| Crystal | System | Functional | Remark | Electron affinity measured from the bulk E_C to the mean of the two surface vacuum levels [eV] |
|---|---|---|---|---|
| a free-standing (110) film of 6 cation layers cut from tetragonal (P42/nmc) ZrO2 | indexed on a 3.6 × 3.6 × 5.2 Å cell, 2×1 cell, bare, held to its symmetry | one-shot HSE06 on r2SCAN+rVV10 orbitals and geometries | not checked against measurements; keeps its phase only while its symmetry is held; the k-mesh can miss a band edge | 3.42 |
| a free-standing (010) film of 6 cation layers cut from monoclinic (P21/c) Hf0.5Zr0.5O2 | Hf and Zr in alternate planes, with 2 × (O replaced by NH) on each face per 27 Å² cell | r2SCAN+rVV10 | not checked against measurements; sensitive to the arrangement of H; the k-mesh can miss a band edge | 1.57 |